DFT results

Crystal  Space group  Theory  Result
CoLaGe₃  I4mm, tetragonal  r2SCAN meta-GGA  quadrupole coupling size (Co) 30.3 MHz; highest NQR line (Co) 6.48 MHz
AgMo6Te6  C2/m  r2SCAN+rVV10  interband ε2 (0.5 eV) 2.0; interband ε2 (0.75 eV) 4.3; interband ε2 (1 eV) 4.5; interband ε2 (1.25 eV) 8.8; interband ε2 (1.5 eV) 10; interband ε2 (2 eV) 15